compound; space group; system; theory; remark; calculated band gap Eg [eV]
Cd2MgZn3S6; P1; -; r²SCAN; -; 2.37
SnSi3; Pmmn; -; GW (G0W0 from r2SCAN); -; 0.87
NaAgPtF₆; P312, trigonal; -; HSE; doubtful: two programs disagree under PBEsol; 4.21
Pb₅GeSn₄; I4̄m2, tetragonal; P = 4 GPa; HSE; -; 0.00
VRu₂Zn; P4/mmm, tetragonal; P = 16 GPa; HSE; -; 0.00
orthorhombic SiS₂; Ibam, orthorhombic; -1.5% uniaxial deformation along [100]; r2SCAN+D3(BJ); -; 3.11
La₃P₂Se; Immm, orthorhombic; -; r²SCAN; -; 0.00
Y₃NiZn₂Al₃; P6̄2m, hexagonal; -; HSE; -; 0.00